a-P0.05Se0.35S0.6 by r2SCAN with HSE06's shift (remark: a learned potential made the glass; this method failed a lab check: Tauc gap, between like materials) -> computed optical gap E_opt from Tauc extrapolation 1.96 eV
amorphous Si90Mg10 oxynitride with 29% N by r2SCAN with HSE06's shift (remark: a learned potential made the glass) -> computed optical gap E_opt from Tauc extrapolation 5.46 eV, refractive index at a wavelength of 633 nm 1.653
a-Si0.2Sb0.28Te0.05Se0.47 by r2SCAN with HSE06's shift (remark: a learned potential made the glass; this method failed a lab check: Tauc gap, between like materials) -> computed optical gap E_opt from Tauc extrapolation 1.22 eV
amorphous Al50Si28Y12B10 oxide by r2SCAN with HSE06's shift (remark: a learned potential made the glass) -> computed optical gap E_opt from Tauc extrapolation 6.32 eV, refractive index at a wavelength of 633 nm 1.652
a-Nb0.6Bi0.4O2.1 by r2SCAN with HSE06's shift (remark: a learned potential made the glass) -> computed optical gap E_opt from Tauc extrapolation 3.85 eV, refractive index at a wavelength of 633 nm 2.294
a-Bi0.41Ti0.38Pb0.21O1.585 by r2SCAN with HSE06's shift (remark: a learned potential made the glass) -> computed optical gap E_opt from Tauc extrapolation 3.52 eV, refractive index at a wavelength of 633 nm 2.384
amorphous Ge30Te37S33 by r2SCAN with HSE06's shift (remark: a learned potential made the glass; this method failed a lab check: Tauc gap, between like materials) -> computed optical gap E_opt from Tauc extrapolation 0.843 eV
amorphous Nb50Hf25La25 oxide by r2SCAN with HSE06's shift (remark: a learned potential made the glass) -> computed optical gap E_opt from Tauc extrapolation 4.39 eV, refractive index at a wavelength of 633 nm 2.142
a-Zr0.58Hf0.31Ti0.11O2 by r2SCAN with HSE06's shift (remark: a learned potential made the glass) -> computed optical gap E_opt from Tauc extrapolation 4.45 eV, refractive index at a wavelength of 633 nm 2.185
amorphous Si81B19 oxide by r2SCAN with HSE06's shift (remark: a learned potential made the glass) -> computed optical gap E_opt from Tauc extrapolation 8.47 eV, refractive index at a wavelength of 633 nm 1.450
a-SiAlYOxNy (Si:Al:Y = 38:37:25, O:N = 50:50) by r2SCAN with HSE06's shift (remark: a learned potential made the glass) -> computed optical gap E_opt from Tauc extrapolation 4.41 eV, refractive index at a wavelength of 633 nm 1.966
a-HfLaOxNy (Hf:La = 71:29, O:N = 56:44) by r2SCAN with HSE06's shift (remark: a learned potential made the glass) -> computed optical gap E_opt from Tauc extrapolation 3.40 eV, refractive index at a wavelength of 633 nm 2.397
amorphous B43Si32K25 oxide by r2SCAN with HSE06's shift (remark: a learned potential made the glass) -> computed optical gap E_opt from Tauc extrapolation 6.67 eV, refractive index at a wavelength of 633 nm 1.490
a-Si0.52B0.28K0.2O1.56 by r2SCAN with HSE06's shift (remark: a learned potential made the glass) -> computed optical gap E_opt from Tauc extrapolation 6.72 eV, refractive index at a wavelength of 633 nm 1.469
amorphous Ge25Sb20S39Te16 by r2SCAN with HSE06's shift (remark: a learned potential made the glass; this method failed a lab check: Tauc gap, between like materials) -> computed optical gap E_opt from Tauc extrapolation 0.821 eV
a-Ta0.5Bi0.3Ba0.2O1.9 by r2SCAN with HSE06's shift (remark: a learned potential made the glass) -> computed optical gap E_opt from Tauc extrapolation 4.15 eV, refractive index at a wavelength of 633 nm 2.109
a-Si0.4Al0.3P0.3O2 by r2SCAN with HSE06's shift (remark: a learned potential made the glass) -> computed optical gap E_opt from Tauc extrapolation 7.29 eV, refractive index at a wavelength of 633 nm 1.507
a-Ge0.13P0.1Te0.37S0.4 by r2SCAN with HSE06's shift (remark: a learned potential made the glass; this method failed a lab check: Tauc gap, between like materials) -> computed optical gap E_opt from Tauc extrapolation 1.02 eV
a-P0.15Se0.62S0.23 by r2SCAN with HSE06's shift (remark: a learned potential made the glass; this method failed a lab check: Tauc gap, between like materials) -> computed optical gap E_opt from Tauc extrapolation 1.70 eV
a-Ge0.07As0.07Sb0.23Te0.63 by r2SCAN with HSE06's shift (remark: a learned potential made the glass; this method failed a lab check: Tauc gap, between like materials) -> computed optical gap E_opt from Tauc extrapolation 0.675 eV
a-Si0.51K0.3B0.19O1.455 by r2SCAN with HSE06's shift (remark: a learned potential made the glass) -> computed optical gap E_opt from Tauc extrapolation 6.35 eV, refractive index at a wavelength of 633 nm 1.473
a-SiAlBOxNy (Si:Al:B = 45:35:20, O:N = 70:30) by r2SCAN with HSE06's shift (remark: a learned potential made the glass) -> computed optical gap E_opt from Tauc extrapolation 5.31 eV, refractive index at a wavelength of 633 nm 1.708
a-La0.59Hf0.31Pb0.05Te0.05O1.655 by r2SCAN with HSE06's shift (remark: a learned potential made the glass) -> computed optical gap E_opt from Tauc extrapolation 4.09 eV, refractive index at a wavelength of 633 nm 2.087
a-La0.5Hf0.38Bi0.12O1.69 by r2SCAN with HSE06's shift (remark: a learned potential made the glass) -> computed optical gap E_opt from Tauc extrapolation 4.19 eV, refractive index at a wavelength of 633 nm 2.114